rhombohedral Mg₂Cd₂HgTe₅ (space group No. 160) (-3.6% biaxial strain parallel to (0001), zero out-of-plane strain) was studied in AM05, where its energy relative to the unstrained structure equals 27.64 meV atom⁻¹ and its mean in-plane stress σ∥ (positive = tensile) equals -3.849 GPa.